Computed values

compound & space group & functional & result \\
\hline
CFO$_3$Tl$_3$ & No. 176 & r2SCAN & number of electrons in occupied 2p states per O atom 4.7; mean energy of the filled oxygen 2p states measured from the valence band edge -2.88 eV; number of electrons in occupied 2p states per F atom 5.6; mean energy of the filled fluorine 2p states measured from the valence band edge -2.88 eV \\
Ba$_2$P$_3$Zn$_2$ & No. 12 & r2SCAN+rVV10 & average Bader volume of Ba 26.4 Å³; average Bader volume of Zn 15.1 Å³; average Bader volume of P 28.8 Å³ \\